Simulation summary

Crystal, System, Functional, Remark, Result
a-Al2O3 slab with 7.2 surface OH per nm², "reaction [C5H7O2]* + Mo(cht)(CO)3 → [C5H7O2]Mo(cht)(CO)2* + CO (Mo(cht)(CO)3 = tricarbonyl(cycloheptatriene)molybdenum) at a full inhibitor layer of acetylacetone (enol) (bound by Hacac + OH* → C5H7O2* + H2O; 3.6 per nm²), 1.11 nm² of surface per supercell", ωB97M-V//r2SCAN+rVV10, not checked against measurements; one patch of a glass that a learned potential made; the slab has a lower form, reaction energy (from the separated reactants to the adsorbed products) 0.56 eV
t-hafnium(IV) oxide, As dopant on an O site (AsO), DD-RSH-CAM, this method missed its lab check, transition level above valence band (+5/+1) 4.10 eV; transition level below conduction band (+5/+1) 3.21 eV; transition level above valence band (+1/-1) 4.24 eV; transition level below conduction band (+1/-1) 3.08 eV
α-cristobalite SiO2(101) with 4.9 single silanols per nm², "surface O atom (bonded to H and Si, and to Hf of the adsorbate; level with the adsorbate-free surface's top heavy atom) beside the adsorbed product of the step Hf-O-H* + SiH(NMe2)3 → Hf-O-SiH(NMe2)2* + HNMe2 (earlier: HfCl4 binds at O-H and loses Cl as HCl, then H2O replaces the grafted group's Cl with OH, releasing HCl (three times)), coverage 0.61 per nm²", HSE06 ΔSCF on r2SCAN+rVV10 geometries, "its lab check passed, but had no case like this; the product may have lower forms", "core-level O 1s binding energy (from the vacuum level of the adsorbate-free surface, calibrated to one measured line) 539.50 eV; core-level O 1s binding-energy shift (relative to the substrate's own line) 1.55 eV"
H2S adsorbed on the clean RuO2(110) surface, "coverage 0.85 per nm², reacted: split into SH (on Ru) and H (on O), 1 S-H bond opened", rev-vdW-DF2, the same calculation in r2SCAN+rVV10 missed its lab check; other products may be lower, reactive adsorption energy from the gas (negative if exothermic) -1.95 eV